Calculated properties

According to PET-MAD-S 1.6 (machine-learned potential), SbGa₅As₆ (P31m) has an isotropic shear modulus μ (Hill approximation) of 13.31 GPa, an isotropic Young's modulus in the Voigt–Reuss–Hill (VRH) scheme of 36.91 GPa, an elastic stiffness constant C11 of 70.93 GPa, an elastic stiffness constant C12 of 49.68 GPa, an elastic stiffness constant C13 of 44.72 GPa and an elastic stiffness constant C33 of 69.96 GPa.
According to PET-OMat-S (machine-learned potential), ZrCrN₂ (P6̄m2) has an isotropic shear modulus μ (Hill approximation) of 64.17 GPa, an isotropic Young's modulus in the Voigt–Reuss–Hill (VRH) scheme of 172.6 GPa, an elastic stiffness constant C11 of 304.0 GPa, an elastic stiffness constant C12 of 107.5 GPa, an elastic stiffness constant C13 of 97.13 GPa and an elastic stiffness constant C33 of 480.9 GPa.